orthorhombic MoO<sub>3</sub> by PBE0 (remark: it relaxed far from the starting structure; without LO-TO splitting) -> top optical phonon 1104 cm-1; vs experiment: highest zone-centre phonon = 1004 cm⁻¹ (298 K, b_u Mo-O1 stretch, infrared spectroscopy)
rock-salt NaF (Fm-3m) by vdW-DF2 -> bulk modulus 50 GPa; vs experiment: bulk modulus = 48.3 GPa (adiabatic)